crystal	system	functional	remark	initial-state O 1s core-level binding energy shift relative to the O average in the defect-free film [eV]	initial-state O 1s core-level binding energy shift relative to the same atom in the defect-free structure [eV]
amorphous InGaZnO4	O atom (bonded to 3 Ga; 2.53 Å from the defect) at an O vacancy holding one H (charge +1; as H on metal; the missing O was bonded to 1 In, 1 Ga and 1 Zn; nearest metals Zn at 1.9 Å, Ga at 2.0 Å, In at 2.2 Å, Ga at 2.6 Å and Ga at 2.9 Å)	r²SCAN	not checked against measurements; a learned potential made the glass; without the cell's charged background, about 0.2 eV higher per unit of positive charge; with the core hole its sign may differ	0.25	0.20